Computed values

Fe_In defect near the interface between amorphous HfO₂ and the amorphous In₃GaZn₂O₈ beneath it, 0.7 Å into the amorphous In3GaZn2O8 from interface 2, at a site bonded to 6 O by HISS (remark: one site in one model; includes a wider rearrangement of the stack) → transition level above valence band of amorphous In3GaZn2O8 (+1/0) 1.22 eV